Calculated properties

We ran SevenNet-l3i5 (machine-learned potential) on an intermetallic Mg<sub>5</sub>Pt<sub>2</sub>(001) slab (#15) (3.7 Å film) and found that its E<sub>surf</sub> is 0.90 J/m².
When an intermetallic MgRh<sub>2</sub>Zn<sub>3</sub>(010) slab (#11) (8.1 Å film) is calculated with HSE06 (remark: doubtful: it includes the strain energy of another functional's geometry), the E<sub>surf</sub> is 1.52 J/m².
When the (010) surface of LaYNiCu (Amm2) (7.5 Å film) is calculated with PBEsol, the E<sub>surf</sub> is 1.19 J/m².
We ran PBEsol on an intermetallic Ir<sub>2</sub>Rh(0001) slab (#164) (13.2 Å film) and found that its E<sub>surf</sub> is 2.64 J/m².
When a (11-20)-oriented surface of Pd4Sc2LaMg (R-3m) (6.8 Å film) is calculated with PBEsol, the E<sub>surf</sub> is 1.25 J/m².
When an intermetallic Mg<sub>2</sub>IrZn<sub>2</sub>(001) slab (#15) (9.9 Å film) is calculated with HSE06 (remark: doubtful: it includes the strain energy of another functional's geometry), the E<sub>surf</sub> is 1.21 J/m².
We ran HSE06 on the (11-20) surface of Nb4AlGeC2 (P-6m2) (7.9 Å film) (remark: doubtful: it includes the strain energy of another functional's geometry) and found that its E<sub>surf</sub> is 2.63 J/m².
When the (100) surface of barium copper bismuth arsenide BaCuBiAs (#129) (6.5 Å film) is calculated with r2SCAN (remark: doubtful: it includes the strain energy of another functional's geometry), the E<sub>surf</sub> is 0.68 J/m².
We ran SCAN+rVV10 on an intermetallic Sc<sub>3</sub>RhNi<sub>2</sub>(101) slab (#123) (9.0 Å film) (remark: doubtful: it includes the strain energy of another functional's geometry) and found that its E<sub>surf</sub> is 2.17 J/m².
We ran r2SCAN on the (0001) surface of Ir2In3 (P-3m1) (5.5 Å film) and found that its E<sub>surf</sub> is 1.16 J/m².
We ran PET-OMAD-S (machine-learned potential) on an intermetallic ScV<sub>2</sub>Ga<sub>4</sub>(101) slab (#139) (4.0 Å film) and found that its E<sub>surf</sub> is 1.52 J/m².
When the (100) surface of Pb2Sn2SeTe3 (C2/m) (21.8 Å film) is calculated with r2SCAN, the E<sub>surf</sub> is 0.35 J/m².
We ran PBEsol on the (111) facet of Cs2UBr6 (Fm-3m) (6.4 Å film) (remark: doubtful: the cells may be in different spin or electronic states, so their differences needn't come from the stated change) and found that its E<sub>surf</sub> is 0.05 J/m².
We ran r2SCAN on an intermetallic Pd<sub>2</sub>Al(101) slab (#139) (14.1 Å film) and found that its E<sub>surf</sub> is 1.80 J/m².
When the (110) surface of mercury zinc oxide HgZnO<sub>2</sub> (#122) (5.3 Å film) is calculated with PBEsol+D3(BJ), the E<sub>surf</sub> is 1.16 J/m².
We ran PET-OMat-S (machine-learned potential) on the (110) surface of tungsten chromium boride WCrB<sub>2</sub> (#109) (4.3 Å film) and found that its E<sub>surf</sub> is 2.68 J/m².
When an intermetallic Sc<sub>3</sub>Zn<sub>2</sub>Ga(110) slab (#123) (4.7 Å film) is calculated with vdW-DF3-opt1 (remark: doubtful: it includes the strain energy of another functional's geometry), the E<sub>surf</sub> is 1.50 J/m².
When an intermetallic Ba<sub>2</sub>Ag<sub>3</sub>In<sub>6</sub>(10-10) slab (#189) (14.9 Å film) is calculated with PBEsol, the E<sub>surf</sub> is 0.66 J/m².
We ran LDA on the (11-20) surface of Zr4CuC2N (R-3m) (8.2 Å film) (remark: doubtful: it includes the strain energy of another functional's geometry) and found that its E<sub>surf</sub> is 2.71 J/m².
We ran r2SCAN on the (11-20) surface of Fe2Co3Pd3 (P3m1) (4.0 Å film) and found that its E<sub>surf</sub> is 2.05 J/m².
When an intermetallic Au<sub>2</sub>Ag(001) slab (#139) (6.1 Å film) is calculated with optB86b-vdW (remark: doubtful: it includes the strain energy of another functional's geometry), the E<sub>surf</sub> is 1.15 J/m².
We ran PBEsol on an intermetallic Sr<sub>2</sub>MgZn(110) slab (#123) (11.0 Å film) and found that its E<sub>surf</sub> is 0.56 J/m².
We ran r2SCAN on an Al<sub>2</sub>InP<sub>2</sub>Sb(100) slab (#119) (4.1 Å film) and found that its E<sub>surf</sub> is 0.60 J/m².
When the (001) surface of platinum gallium silicide Pt<sub>2</sub>GaSi (#11) (6.2 Å film) is calculated with LDA (remark: doubtful: it includes the strain energy of another functional's geometry), the E<sub>surf</sub> is 1.48 J/m².